DFT results

Formula; Space group; Functional; Result
tetragonal Ti2RuPtBi2; #122; HSE06 hybrid DFT; "volumetric mass density 11.04 g/cm3; average nearest-neighbor distance 2.685 Å; unit-cell edge length a 6.253 Å; c lattice constant 12.46 Å; mean nearest-neighbour (NN) distance of platinum for a coordination number of 8 2.731 Å"
rhombohedral LuY2Fe6Co3; #166; r2SCAN meta-GGA; "volumetric mass density 7.852 g/cm3; average nearest-neighbor distance 2.567 Å; unit-cell edge length a 5.119 Å; c lattice constant 24.17 Å; mean nearest-neighbour (NN) distance of iron for a coordination number of 6 2.517 Å; mean nearest-neighbour (NN) distance of cobalt for a coordination number of 6 2.478 Å"
tetragonal WInO4; #88; r2SCAN meta-GGA; "volumetric mass density 8.256 g/cm3; average nearest-neighbor distance 1.976 Å; unit-cell edge length a 9.481 Å; c lattice constant 6.491 Å; mean nearest-neighbour (NN) distance of indium for a coordination number of 6 2.187 Å"
orthorhombic ordered Cs0.5Rb1.5TlCl5; #25; HSE06 hybrid DFT; "volumetric mass density 3.277 g/cm3; average nearest-neighbor distance 2.768 Å; unit-cell edge length a 7.816 Å; cell parameter along the b axis 7.805 Å; c lattice constant 9.575 Å; mean nearest-neighbour (NN) distance of cesium for a coordination number of 10 3.752 Å"
orthorhombic Ba2Mg4AgAuSi2; #38; r2SCAN meta-GGA; "volumetric mass density 4.916 g/cm3; average nearest-neighbor distance 2.847 Å; unit-cell edge length a 6.483 Å; cell parameter along the b axis 6.489 Å; c lattice constant 11.77 Å; mean nearest-neighbour (NN) distance of gold for a coordination number of 5 2.773 Å"
monoclinic ordered Mo0.5W0.5Pt; #12; r2SCAN meta-GGA; "volumetric mass density 18.25 g/cm3; average nearest-neighbor distance 2.738 Å; unit-cell edge length a 8.971 Å; cell parameter along the b axis 5.476 Å; c lattice constant 6.690 Å; lattice angle β of the conventional cell 132.1 deg"
Pd4Cd3Ag2; Immm; r2SCAN meta-GGA; "volumetric mass density 10.68 g/cm3; average nearest-neighbor distance 2.838 Å; unit-cell edge length a 3.953 Å; cell parameter along the b axis 8.665 Å; c lattice constant 8.882 Å; mean nearest-neighbour (NN) distance of silver for a coordination number of 12 2.895 Å"
monoclinic ordered Ta0.5Nb0.5V5; #12; DFT (PBEsol); "volumetric mass density 7.873 g/cm3; average nearest-neighbor distance 2.531 Å; unit-cell edge length a 8.555 Å; cell parameter along the b axis 6.025 Å; c lattice constant 6.754 Å; lattice angle β of the conventional cell 108.4 deg"